Relaxed structures from a DFT study of interstitial C near the interface of nitrided SiO2 on the polar faces of 4H-SiC

They can include metastable forms and reference structures, such as a clean host or a free molecule. Learned potentials proposed many of the starting structures, and made any amorphous part.

A periodic cell (C84H3N13O62Si122, charge +2), relaxed in r2SCAN:
284
Lattice="11.0972 0 0 -0.4268 11.089 0 -0.4669 -0.38 26.8402" pbc="T T T"
C 7.973 0.716 0.542
C 2.015 2.074 0.711
C 6.331 6.528 0.75
C 3.275 7.3 0.687
C 0.198 7.962 0.678
C 10.117 2.953 0.792
N 4.993 1.395 0.923
C 1.203 5.072 0.864
N 8.362 8.802 0.886
N 5.393 9.582 0.865
N 2.437 10.267 0.942
N 10.531 10.987 0.898
N 7.083 3.623 0.972
N 4.181 4.3 0.974
N 9.239 5.839 1.006
Si 7.091 10.024 1.243
Si 9.716 1.151 1.299
Si 6.669 1.918 1.342
Si 5.016 7.867 1.265
Si 1.982 8.566 1.318
Si 10.034 9.304 1.283
Si 1.564 0.341 1.352
Si 3.744 2.604 1.353
Si 0.751 3.346 1.417
Si 8.766 4.15 1.421
Si 5.831 4.793 1.429
Si 2.932 5.529 1.419
Si 8.038 7.091 1.394
Si 4.126 10.775 1.35
Si -0.17 6.264 1.457
C 1.564 0.397 3.249
C 9.671 1.152 3.213
C 6.697 1.875 3.242
C 4.981 7.789 3.192
C 1.979 8.514 3.225
C 10.114 9.256 3.209
C 7.117 10.046 3.182
C 4.129 10.752 3.245
C 3.698 2.609 3.259
C 0.732 3.35 3.293
C 8.82 4.104 3.297
C 5.843 4.844 3.304
C 2.869 5.579 3.295
C -0.131 6.303 3.316
C 7.969 7.073 3.277
Si 6.687 8.315 3.843
Si 3.698 9.023 3.846
Si 8.825 10.506 3.834
Si 6.264 0.157 3.863
Si 3.273 0.888 3.88
Si 0.286 1.623 3.877
Si 8.395 2.37 3.879
Si 5.41 3.106 3.889
Si 2.439 3.846 3.905
Si 10.535 4.578 3.914
Si 7.546 5.344 3.911
Si 4.569 6.08 3.893
Si 1.578 6.804 3.896
Si 9.68 7.555 3.894
Si 0.71 9.758 3.862
C 6.262 0.157 5.773
C 3.275 0.893 5.787
C 0.286 1.629 5.783
C 8.399 2.371 5.784
C 5.412 3.111 5.791
C 2.431 3.853 5.803
C 10.537 4.588 5.807
C 7.548 5.34 5.804
C 4.563 6.081 5.793
C 1.574 6.811 5.797
C 9.679 7.555 5.793
C 6.683 8.302 5.761
C 3.698 9.024 5.763
C 0.715 9.762 5.773
C 8.824 10.505 5.755
Si 1.569 0.398 6.392
Si 9.677 1.136 6.388
Si 6.691 1.878 6.394
Si 3.706 2.617 6.404
Si 0.721 3.355 6.402
Si 8.824 4.099 6.399
Si 5.838 4.843 6.399
Si 2.857 5.583 6.404
Si -0.137 6.322 6.401
Si 7.966 7.071 6.396
Si 4.982 7.805 6.393
Si 1.996 8.537 6.397
Si 10.105 9.281 6.391
Si 7.115 10.019 6.384
Si 4.128 10.748 6.388
C 1.571 0.402 8.298
C 9.679 1.139 8.292
C 6.689 1.884 8.296
C 3.704 2.623 8.309
C 0.721 3.36 8.306
C 8.823 4.104 8.298
C 5.835 4.845 8.299
C 2.853 5.583 8.308
C -0.14 6.325 8.302
C 7.966 7.07 8.3
C 4.979 7.801 8.296
C 1.993 8.54 8.307
C 10.105 9.286 8.296
C 7.113 10.019 8.289
C 4.126 10.749 8.298
Si -0.131 -0.084 8.921
Si 7.969 0.652 8.913
Si 4.984 1.384 8.91
Si 1.998 2.119 8.915
Si 10.102 2.866 8.893
Si 7.113 3.613 8.907
Si 4.135 4.351 8.92
Si 1.143 5.096 8.906
Si 9.248 5.834 8.907
Si 6.257 6.572 8.918
Si 3.276 7.311 8.922
Si 0.28 8.053 8.92
Si 8.397 8.799 8.916
Si 5.408 9.519 8.921
Si 2.419 10.262 8.932
C -0.124 -0.073 10.832
C 7.969 0.659 10.816
C 4.984 1.381 10.818
C 2 2.12 10.842
C 10.102 2.872 10.8
C 7.112 3.619 10.814
C 4.137 4.355 10.84
C 1.141 5.102 10.827
C 9.249 5.836 10.821
C 6.258 6.572 10.824
C 3.27 7.312 10.841
C 0.27 8.06 10.84
C 8.398 8.809 10.82
C 5.4 9.511 10.832
C 2.414 10.257 10.85
Si 9.68 1.145 11.425
Si 6.688 1.893 11.425
Si 3.721 2.617 11.406
Si 0.71 3.362 11.353
Si 8.82 4.101 11.384
Si 2.856 5.595 11.421
Si -0.148 6.341 11.425
Si 7.964 7.087 11.416
Si 7.101 10.025 11.438
Si 4.128 10.744 11.447
Si 1.574 0.391 11.496
Si 5.853 4.856 11.456
Si 4.979 7.785 11.475
Si 1.974 8.53 11.466
Si 10.095 9.311 11.459
C 9.686 1.168 13.307
C 6.679 1.909 13.295
C 3.732 2.62 13.345
C 0.716 3.372 13.328
C 8.829 4.091 13.327
C 7.967 7.099 13.285
C 7.083 10.035 13.329
C 4.122 10.741 13.34
C 5.885 4.864 13.378
C 2.854 5.579 13.389
C -0.16 6.352 13.406
C 4.958 7.76 13.406
C 1.959 8.5 13.353
C 10.089 9.35 13.375
C 1.585 0.396 13.46
Si 2.447 3.844 13.626
Si 10.52 4.616 13.686
Si 6.24 0.185 13.949
Si 8.387 2.364 13.922
Si 7.607 5.392 13.911
Si 3.673 9.014 13.923
Si 8.763 10.563 13.944
Si 3.316 0.888 14.003
Si 0.275 1.632 13.986
Si 5.462 3.158 13.999
Si 9.618 7.657 13.952
Si 6.674 8.306 13.971
Si 4.58 6.019 14.061
Si 1.561 6.779 14.068
Si 0.703 9.733 14.067
O 7.935 5.468 15.512
H 6.691 8.287 15.451
O 3.476 8.975 15.543
O 3.627 1.01 15.612
O 8.354 2.215 15.551
O 8.532 10.757 15.574
N 6.287 0.433 15.686
N 5.369 3.128 15.743
O 4.532 5.693 15.685
N 9.473 7.796 15.66
C 0.324 1.996 15.752
N 1.649 6.796 15.826
N 0.724 9.414 15.804
Si 7.909 0.773 16.209
Si 5.048 1.487 16.299
Si 2.133 8.449 16.289
Si 9.004 6.306 16.399
O 10.413 5.412 16.503
Si 5.003 4.514 16.745
Si -0.634 8.778 16.704
C 0.405 2.532 16.834
Si 0.622 6.233 17.138
O 6.126 5.192 17.694
O -0.006 7.632 17.679
O 7.915 0.886 17.78
H 0.464 2.968 17.804
O 3.902 3.932 17.824
O 8.304 6.671 17.77
O 2.57 8.4 17.808
O 9.793 9.693 17.843
O 4.898 1.533 17.906
Si 6.913 6.335 18.531
O 1.121 5.611 18.567
O 6.045 7.697 18.65
Si 4.001 2.599 18.778
O 0.31 0.63 18.897
O 2.532 1.971 19.016
Si 7.625 0.383 19.292
O 6.024 10.346 19.308
Si 10.026 10.452 19.259
Si 2.489 8.82 19.359
O 2.112 10.391 19.384
Si 1.76 0.702 19.628
Si 5.572 8.828 19.723
O 9.003 -0.266 19.783
O 7.433 5.786 19.943
O 3.979 8.707 19.947
Si 0.675 6.343 20.017
O 7.425 1.73 20.149
O 10.138 6.191 20.098
O 1.432 7.798 20.051
O 4.658 2.841 20.216
O -0.37 9.773 20.587
Si 8.806 5.505 20.766
O 8.939 3.88 20.871
O 6.256 8.444 21.123
O 1.461 0.808 21.223
Si 7.929 2.7 21.363
O 1.194 5.634 21.378
Si 5.136 2.625 21.752
O 6.561 3.38 21.921
Si 0.216 10.63 21.869
O 5.424 1.074 22.139
O 8.575 6.141 22.218
O 7.593 10.428 22.158
O 8.667 1.828 22.51
Si 6.605 9.203 22.495
O 3.98 3.129 22.743
O 10.525 0.024 22.786
O 1.252 9.848 22.834
Si 8.971 0.316 23.014
Si 1.294 5.78 22.991
O 5.294 9.802 23.216
O 2.344 6.925 23.433
O 7.327 8.162 23.449
Si 5.267 0.229 23.515
O 1.831 4.373 23.546
Si 7.725 6.61 23.493
O 6.398 5.698 23.662
O -0.101 6.128 23.719
O 3.706 0.213 23.854
Si 3.183 3.661 24.036
Si 2.035 10.341 24.177
O 8.616 0.003 24.578
O 4.587 7.311 24.692
O 6.13 0.857 24.759
O 4.201 4.672 24.783
Si 5.296 5.856 24.824
O 8.634 6.541 24.807
Si 2.991 7.517 24.785
O 2.582 9.052 24.959
O 1.502 0.127 25.133
O 2.645 2.53 25.061
Si 10.125 6.056 25.083
O -0.065 2.157 25.201
O 8.257 2.37 25.341
Si 7.587 0.868 25.501
O 9.978 4.474 25.456
Si 1.415 1.655 25.669
Si 9.724 2.916 25.807
O 2.521 6.689 26.114
O -0.291 7.151 26.112
O 6.131 5.864 26.206
H 0.782 4.697 26.613

A periodic cell (C84H3N13O62Si122, charge +2), relaxed in r2SCAN:
284
Lattice="11.0972 0 0 -0.4268 11.089 0 -0.4669 -0.38 26.8402" pbc="T T T"
C 7.983 0.699 0.546
C 2.024 2.058 0.721
C 3.285 7.288 0.698
C 0.207 7.949 0.692
C 10.126 2.939 0.799
C 6.341 6.517 0.76
N 5.002 1.38 0.929
C 1.212 5.059 0.871
N 8.372 8.788 0.894
N 5.402 9.569 0.872
N 2.446 10.252 0.948
N 10.54 10.972 0.905
N 7.092 3.61 0.976
N 4.189 4.286 0.981
N 9.248 5.826 1.013
Si 9.725 1.136 1.308
Si 6.678 1.904 1.347
Si 5.025 7.855 1.278
Si 1.991 8.553 1.331
Si 10.043 9.29 1.295
Si 7.1 10.009 1.253
Si 1.573 0.326 1.363
Si 3.753 2.59 1.362
Si 0.76 3.332 1.426
Si 8.775 4.137 1.429
Si 5.839 4.779 1.436
Si 2.94 5.516 1.428
Si 8.047 7.078 1.406
Si 4.135 10.761 1.359
Si -0.161 6.251 1.469
C 9.679 1.138 3.22
C 6.705 1.861 3.247
C 4.989 7.777 3.201
C 1.987 8.502 3.235
C 10.121 9.243 3.218
C 7.124 10.033 3.19
C 1.572 0.383 3.258
C 3.707 2.595 3.266
C 0.74 3.337 3.3
C 8.828 4.091 3.304
C 5.851 4.832 3.309
C 2.876 5.567 3.301
C -0.124 6.291 3.325
C 7.977 7.061 3.286
C 4.136 10.738 3.253
Si 8.832 10.493 3.844
Si 6.271 0.144 3.872
Si 3.28 0.874 3.89
Si 0.294 1.609 3.886
Si 8.402 2.357 3.887
Si 5.419 3.092 3.896
Si 2.447 3.833 3.913
Si 10.543 4.565 3.922
Si 7.554 5.331 3.919
Si 4.577 6.067 3.901
Si 1.586 6.792 3.906
Si 9.687 7.543 3.905
Si 6.695 8.302 3.854
Si 3.705 9.011 3.857
Si 0.716 9.745 3.873
C 6.267 0.143 5.783
C 3.28 0.88 5.795
C 0.293 1.616 5.79
C 8.405 2.357 5.79
C 5.42 3.098 5.795
C 2.438 3.841 5.808
C 10.544 4.575 5.812
C 7.554 5.328 5.809
C 4.57 6.07 5.798
C 1.581 6.8 5.805
C 9.685 7.544 5.801
C 6.689 8.29 5.77
C 3.704 9.011 5.773
C 0.72 9.748 5.782
C 8.829 10.491 5.763
Si 1.574 0.382 6.401
Si 9.683 1.121 6.396
Si 6.698 1.864 6.402
Si 3.714 2.605 6.409
Si 0.728 3.342 6.408
Si 8.83 4.087 6.405
Si 5.844 4.831 6.404
Si 2.864 5.572 6.411
Si -0.131 6.31 6.409
Si 7.972 7.058 6.405
Si 4.988 7.793 6.403
Si 2.001 8.525 6.41
Si 10.109 9.269 6.404
Si 7.121 10.006 6.396
Si 4.132 10.735 6.401
C 1.573 0.386 8.304
C 9.685 1.123 8.297
C 6.695 1.869 8.301
C 3.712 2.61 8.31
C 0.728 3.347 8.307
C 8.826 4.091 8.297
C 5.839 4.833 8.301
C 2.86 5.574 8.311
C -0.135 6.316 8.304
C 7.971 7.058 8.308
C 4.984 7.791 8.306
C 1.997 8.531 8.322
C 10.109 9.275 8.309
C 7.117 10.007 8.303
C 4.127 10.735 8.313
Si -0.127 -0.095 8.938
Si 7.977 0.64 8.925
Si 4.989 1.371 8.917
Si 2.007 2.1 8.914
Si 10.105 2.852 8.893
Si 7.116 3.599 8.909
Si 4.139 4.339 8.921
Si 1.147 5.088 8.906
Si 9.254 5.821 8.914
Si 6.262 6.56 8.924
Si 3.28 7.302 8.932
Si 0.284 8.041 8.935
Si 8.402 8.785 8.929
Si 5.411 9.508 8.935
Si 2.417 10.253 8.953
C 7.978 0.648 10.833
C 4.988 1.365 10.825
C 2.011 2.099 10.825
C 10.104 2.855 10.784
C 7.113 3.604 10.805
C 4.14 4.342 10.841
C 1.147 5.093 10.811
C 9.254 5.822 10.819
C 6.26 6.561 10.832
C 8.401 8.795 10.837
C 5.401 9.502 10.85
C -0.124 -0.084 10.861
C 3.272 7.308 10.853
C 0.271 8.047 10.851
C 2.404 10.254 10.889
Si 0.718 3.344 11.323
Si 9.691 1.147 11.446
Si 6.691 1.883 11.425
Si 3.722 2.599 11.401
Si 8.826 4.083 11.387
Si 2.855 5.585 11.412
Si -0.142 6.321 11.442
Si 7.971 7.065 11.421
Si 1.561 0.402 11.535
Si 5.858 4.838 11.451
Si 4.983 7.774 11.485
Si 1.969 8.52 11.485
Si 10.1 9.294 11.478
Si 7.107 10.015 11.452
Si 4.126 10.735 11.465
C 0.738 3.362 13.193
C 9.696 1.177 13.345
C 6.672 1.893 13.297
C 3.733 2.608 13.349
C 8.841 4.068 13.272
C 7.973 7.071 13.299
C 7.092 10.025 13.347
C 5.891 4.847 13.379
C 2.864 5.57 13.385
C -0.152 6.327 13.378
C 4.965 7.75 13.421
C 1.956 8.496 13.384
C 10.086 9.326 13.412
C 4.113 10.732 13.365
C 1.549 0.43 13.588
Si 2.436 3.833 13.577
Si 10.555 4.567 13.816
Si 8.376 2.37 13.911
Si 7.634 5.339 13.877
Si 9.643 7.599 13.933
Si 3.676 9.001 13.941
Si 6.239 0.173 13.952
Si 3.311 0.89 14.035
Si 5.458 3.143 13.992
Si 6.688 8.288 13.978
Si 8.775 10.562 13.961
Si 0.251 1.776 14.061
Si 4.589 6.004 14.059
Si 1.551 6.747 14.05
Si 0.69 9.726 14.111
O 8.338 2.199 15.55
O 8.013 5.339 15.497
H 6.72 8.262 15.461
O 3.626 1.018 15.646
C -0.281 4.064 15.592
O 3.484 8.944 15.572
O 8.547 10.746 15.6
N 6.283 0.411 15.693
N 5.38 3.116 15.741
O 4.552 5.686 15.691
N 9.531 7.643 15.666
C 0.031 2.776 15.818
N 1.665 6.725 15.837
N 0.713 9.33 15.85
Si 7.901 0.759 16.205
Si 5.063 1.482 16.307
Si 2.143 8.394 16.287
Si 9.011 6.202 16.4
O 10.508 5.129 16.631
Si 5.012 4.496 16.738
Si -0.624 8.641 16.731
H 0.059 2.323 16.807
Si 0.769 6.147 17.204
O 6.143 5.157 17.7
O -0.069 7.434 17.695
O 7.92 0.889 17.776
O 3.906 3.924 17.819
O 8.373 6.517 17.797
O 2.503 8.306 17.824
O 4.937 1.537 17.917
O 9.778 9.533 17.871
Si 6.947 6.274 18.549
O 1.238 5.555 18.637
O 6.135 7.671 18.633
O 0.348 0.523 18.753
Si 3.998 2.584 18.766
O 2.531 1.926 18.928
Si 10.04 10.393 19.224
Si 7.642 0.371 19.282
O 6.06 10.313 19.291
Si 2.505 8.776 19.367
O 2.152 10.352 19.387
Si 1.765 0.662 19.55
Si 5.615 8.793 19.699
O 9.04 -0.253 19.752
O 4.018 8.645 19.883
O 7.455 5.755 19.973
O 10.18 6.127 20.118
Si 0.716 6.298 20.068
O 1.449 7.767 20.086
O 7.421 1.704 20.151
O 4.608 2.821 20.225
O -0.357 9.752 20.566
Si 8.834 5.464 20.79
O 8.948 3.841 20.884
O 1.419 0.817 21.131
O 6.267 8.417 21.115
Si 7.918 2.675 21.367
O 1.229 5.592 21.423
Si 5.121 2.614 21.753
Si 0.22 10.64 21.834
O 6.548 3.373 21.897
O 5.429 1.066 22.138
O 7.616 10.4 22.135
O 8.604 6.112 22.235
O 8.641 1.805 22.522
Si 6.619 9.184 22.483
O 10.532 0.027 22.758
O 3.98 3.119 22.759
O 1.276 9.885 22.798
Si 8.975 0.295 23.008
Si 1.311 5.757 23.035
O 5.31 9.792 23.2
O 2.362 6.908 23.446
O 7.343 8.144 23.436
Si 5.283 0.218 23.514
Si 7.742 6.594 23.502
O 1.838 4.356 23.605
O 6.413 5.685 23.67
O -0.09 6.118 23.74
O 3.724 0.208 23.856
Si 3.201 3.644 24.068
Si 2.044 10.343 24.163
O 8.624 -0.028 24.57
O 4.603 7.303 24.695
O 6.149 0.838 24.756
O 4.224 4.66 24.8
Si 5.313 5.849 24.835
O 8.645 6.539 24.819
Si 3.007 7.513 24.794
O 2.585 9.047 24.937
O 1.509 0.118 25.124
O 2.674 2.505 25.087
Si 10.131 6.044 25.103
O -0.045 2.153 25.209
O 8.279 2.341 25.341
Si 7.605 0.843 25.504
O 9.977 4.461 25.461
Si 1.429 1.64 25.683
Si 9.737 2.9 25.816
O 2.535 6.691 26.122
O -0.281 7.138 26.126
O 6.148 5.864 26.214
H 0.788 4.684 26.62

A periodic cell (C84H3N13O62Si122, charge +3, net moment 1 μB), relaxed in r2SCAN:
284
Lattice="11.0972 0 0 -0.4268 11.089 0 -0.4669 -0.38 26.8402" pbc="T T T"
C 7.988 0.703 0.541
C 2.026 2.057 0.716
C 6.327 6.505 0.747
C 3.272 7.258 0.662
C 0.228 7.92 0.667
C 10.129 2.938 0.797
N 5.007 1.374 0.929
C 1.212 5.043 0.865
N 8.388 8.781 0.896
N 5.409 9.569 0.87
N 2.456 10.254 0.946
N 10.547 10.967 0.905
N 7.093 3.604 0.977
N 4.19 4.273 0.978
N 9.245 5.821 1.013
Si 7.113 10.016 1.244
Si 9.725 1.138 1.301
Si 6.683 1.898 1.348
Si 5.037 7.875 1.289
Si 2.001 8.583 1.345
Si 10.051 9.3 1.301
Si 1.578 0.332 1.357
Si 3.755 2.578 1.361
Si 0.761 3.318 1.427
Si 8.775 4.126 1.431
Si 5.836 4.762 1.44
Si 2.939 5.483 1.43
Si 8.056 7.077 1.41
Si 4.146 10.766 1.362
Si -0.159 6.225 1.469
C 9.69 1.125 3.214
C 6.714 1.849 3.245
C 4.99 7.762 3.193
C 2.001 8.484 3.225
C 10.135 9.225 3.214
C 7.134 10.02 3.182
C 1.583 0.371 3.253
C 3.714 2.583 3.263
C 0.747 3.324 3.299
C 8.834 4.079 3.302
C 5.856 4.819 3.308
C 2.882 5.552 3.297
C -0.118 6.275 3.319
C 7.978 7.046 3.284
C 4.146 10.727 3.252
Si 8.84 10.485 3.843
Si 6.282 0.135 3.874
Si 3.291 0.864 3.893
Si 0.302 1.598 3.887
Si 8.41 2.345 3.889
Si 5.426 3.078 3.899
Si 2.454 3.815 3.916
Si 10.548 4.547 3.926
Si 7.559 5.314 3.924
Si 4.582 6.049 3.905
Si 1.592 6.771 3.907
Si 9.695 7.524 3.908
Si 6.706 8.293 3.858
Si 3.718 9.007 3.867
Si 0.726 9.74 3.876
C 6.282 0.124 5.777
C 3.295 0.862 5.79
C 0.305 1.596 5.786
C 8.418 2.339 5.787
C 5.432 3.08 5.793
C 2.449 3.821 5.806
C 10.553 4.555 5.812
C 7.564 5.307 5.81
C 4.579 6.049 5.797
C 1.59 6.777 5.801
C 9.694 7.52 5.798
C 6.698 8.268 5.767
C 3.715 8.991 5.771
C 0.734 9.726 5.777
C 8.844 10.469 5.757
Si 1.589 0.364 6.399
Si 9.696 1.103 6.396
Si 6.711 1.846 6.403
Si 3.727 2.587 6.412
Si 0.74 3.322 6.412
Si 8.841 4.066 6.413
Si 5.855 4.81 6.413
Si 2.874 5.548 6.418
Si -0.12 6.285 6.416
Si 7.983 7.033 6.412
Si 4.999 7.769 6.408
Si 2.012 8.499 6.414
Si 10.123 9.242 6.405
Si 7.133 9.984 6.394
Si 4.147 10.716 6.4
C 1.592 0.359 8.293
C 9.698 1.099 8.29
C 6.71 1.848 8.297
C 3.728 2.588 8.306
C 0.741 3.323 8.309
C 8.841 4.068 8.303
C 5.855 4.809 8.306
C 2.872 5.546 8.315
C -0.122 6.285 8.309
C 7.987 7.03 8.311
C 4.999 7.762 8.304
C 2.009 8.496 8.317
C 10.127 9.242 8.304
C 7.134 9.978 8.292
C 4.146 10.709 8.3
Si -0.111 -0.125 8.921
Si 7.987 0.612 8.914
Si 5.004 1.345 8.912
Si 2.024 2.078 8.908
Si 10.118 2.829 8.898
Si 7.133 3.576 8.921
Si 4.156 4.316 8.932
Si 1.161 5.061 8.92
Si 9.271 5.793 8.933
Si 6.28 6.534 8.935
Si 3.296 7.27 8.938
Si 0.298 8.004 8.947
Si 8.417 8.758 8.93
Si 5.428 9.48 8.93
Si 2.439 10.218 8.936
C -0.102 -0.119 10.827
C 7.984 0.615 10.812
C 5.004 1.336 10.811
C 2.032 2.071 10.813
C 10.12 2.827 10.793
C 7.136 3.578 10.82
C 1.163 5.062 10.834
C 9.273 5.789 10.845
C 6.284 6.534 10.839
C 8.42 8.767 10.83
C 5.42 9.469 10.835
C 4.162 4.319 10.852
C 3.292 7.27 10.852
C 0.286 7.996 10.87
C 2.435 10.204 10.85
Si 0.739 3.312 11.325
Si 9.696 1.1 11.403
Si 6.704 1.852 11.421
Si 3.746 2.574 11.398
Si 8.846 4.057 11.42
Si 2.873 5.557 11.44
Si 7.993 7.044 11.442
Si 7.12 9.982 11.444
Si 4.148 10.701 11.447
Si 1.603 0.348 11.466
Si 5.884 4.817 11.475
Si -0.132 6.27 11.502
Si 5.002 7.744 11.487
Si 1.991 8.477 11.484
Si 10.12 9.263 11.469
C 0.769 3.32 13.222
C 9.698 1.115 13.289
C 6.685 1.858 13.288
C 3.766 2.581 13.333
C 8.849 4.033 13.332
C 8.004 7.064 13.313
C 7.099 9.994 13.333
C 4.135 10.696 13.337
C 1.623 0.351 13.443
C 5.924 4.833 13.4
C 2.872 5.546 13.421
C 4.981 7.723 13.411
C 1.977 8.451 13.37
C 10.121 9.308 13.377
C -0.147 6.251 13.498
Si 2.477 3.801 13.595
Si 0.315 1.573 13.831
Si 6.246 0.141 13.947
Si 8.383 2.318 13.899
Si 10.55 4.463 13.924
Si 3.691 8.969 13.935
Si 8.78 10.512 13.942
Si 3.347 0.858 13.992
Si 5.486 3.126 14.003
Si 7.664 5.353 13.95
Si 9.664 7.614 13.989
Si 6.698 8.264 13.98
Si 4.607 5.986 14.069
Si 1.564 6.74 14.129
Si 0.736 9.699 14.062
C 0.225 2.52 15.425
O 8.323 2.161 15.533
H 6.705 8.258 15.461
O 3.617 0.998 15.605
O 8.05 5.483 15.55
O 3.508 8.949 15.554
O 8.537 10.742 15.566
N 6.265 0.391 15.686
N 5.382 3.107 15.749
C 10.57 3.497 15.715
O 4.561 5.688 15.693
N 9.517 7.875 15.688
N 0.777 9.478 15.805
N 1.629 6.828 15.892
Si 7.882 0.725 16.204
Si 5.039 1.468 16.304
Si 2.164 8.478 16.333
H 9.889 3.707 16.517
Si 8.944 6.473 16.492
Si 5.026 4.51 16.749
Si -0.595 8.891 16.712
O 10.308 5.649 16.897
Si 0.623 6.387 17.271
O 6.145 5.2 17.7
O 8.084 6.972 17.722
O 7.89 0.88 17.771
O 3.923 3.947 17.824
O 0.097 7.85 17.756
O 2.646 8.442 17.849
O 9.779 9.827 17.8
O 4.874 1.524 17.908
Si 6.811 6.415 18.55
O 1.194 5.749 18.65
O 5.816 7.673 18.749
Si 3.983 2.611 18.767
O 0.221 0.772 18.885
O 2.49 2.043 18.96
Si 9.992 10.548 19.238
Si 7.59 0.403 19.292
O 5.994 10.365 19.32
O 1.997 10.47 19.28
Si 2.443 8.919 19.38
Si 1.694 0.8 19.578
O 8.962 -0.247 19.791
Si 5.479 8.881 19.785
O 7.46 5.863 19.909
O 7.405 1.767 20.128
O 10.152 6.26 20.127
Si 0.692 6.434 20.08
O 1.419 7.901 20.13
O 3.895 8.896 20.071
O 4.623 2.819 20.221
O -0.384 9.863 20.554
O 8.919 3.928 20.848
Si 8.81 5.556 20.753
O 1.457 0.878 21.19
O 6.21 8.482 21.16
Si 7.915 2.743 21.336
O 1.21 5.676 21.41
Si 5.128 2.635 21.747
Si 0.213 10.702 21.837
O 6.542 3.415 21.898
O 5.438 1.093 22.16
O 8.575 6.165 22.223
O 7.589 10.456 22.163
O 8.649 1.87 22.491
Si 6.604 9.236 22.518
O 10.528 0.085 22.772
O 3.986 3.142 22.758
O 1.25 9.909 22.803
Si 8.97 0.361 22.994
Si 1.314 5.79 23.011
O 5.31 9.828 23.277
O 2.376 6.927 23.45
Si 5.272 0.258 23.538
Si 7.738 6.643 23.496
O 7.341 8.192 23.464
O 1.834 4.384 23.578
O 6.41 5.729 23.678
O -0.077 6.154 23.742
O 3.709 0.237 23.872
Si 3.192 3.668 24.049
Si 2.027 10.369 24.155
O 8.624 0.042 24.565
O 6.126 0.895 24.787
O 4.203 4.693 24.8
Si 5.307 5.864 24.833
O 8.651 6.567 24.818
O 4.598 7.327 24.759
Si 3.007 7.553 24.779
O 2.561 9.07 24.948
O 1.498 0.134 25.134
O 2.659 2.54 25.084
Si 10.131 6.053 25.079
O -0.05 2.176 25.209
O 8.261 2.393 25.355
Si 7.594 0.887 25.497
O 9.987 4.485 25.473
Si 1.425 1.659 25.672
Si 9.733 2.919 25.813
O 2.525 6.707 26.13
O -0.264 7.168 26.123
O 6.143 5.864 26.222
H 0.79 4.66 26.614
